Calculated properties

Within rev-vdW-DF2, the transition state for diffusion of N into the Si-terminated tetragonal MoSi2(112) surface (N overlayer of areal density 4.8 nm⁻² (4 atoms per cell), most weakly held atom between its optimal sites on the surface and no more than 2.15 Å beneath it, remainder left adsorbed) is found to have a lower of the two N vibrational frequencies perpendicular to the path (host atoms fixed) of 299 cm-1 and a N local vibrational mode (LVM) frequency, higher of two normal to the migration path, host frozen of 850 cm-1.
an extra N atom in amorphous Ti37Al27C36 (in one cell, at the most stable site, with nearby atoms Al 1.95, Ti 2.04, Ti 2.07, Ti 2.16, Ti 2.23, Ti 2.50 Å away) was studied in DFT-r2SCAN (remark: a learned potential made the glass), where its wavenumber of the lowest of three localised nitrogen modes in a rigid host equals 400 cm-1, its median of the three nitrogen vibration frequencies in the frozen-host approximation equals 467 cm-1 and its nitrogen vibrational wavenumber in the fixed host (highest of three modes) equals 550 cm-1.
one additional N atom incorporated in an amorphous WSi₂ matrix (in one cell, at the highest saddle of the easiest endless path, with nearby atoms Si 1.79, Si 1.85, Si 1.99, W 2.35 Å away) was studied in DFT-r2SCAN (remark: a learned potential made the glass; no mode is imaginary here, as the unstable one also moves the host), where its wavenumber of the lowest of three localised nitrogen modes in a rigid host equals 248 cm-1, its median of the three nitrogen vibration frequencies in the frozen-host approximation equals 478 cm-1 and its nitrogen vibrational wavenumber in the fixed host (highest of three modes) equals 602 cm-1.
Within rev-vdW-DF2, the transition state for diffusion of N into the Al-terminated RuAl(100) surface (1.4 N atoms/nm², between its most stable site up to 2.15 Å deep and that 2.15 to 4.3 Å deep) is found to have a lower of the two N vibrational frequencies perpendicular to the path (host atoms fixed) of 330 cm-1 and a N local vibrational mode (LVM) frequency, higher of two normal to the migration path, host frozen of 820 cm-1.